DFT results

[DFT-PBEsol] Cd2GeSiAs4 [I-4]: C33 = 82.73 GPa, C44 = 41.33 GPa, Hill-averaged Poisson ratio = 0.293, aggregate compressional wave velocity VP = 4.417 km s⁻¹, isotropic aggregate VS = 2.391 km s⁻¹, elastic Debye temperature θD = 274.3 K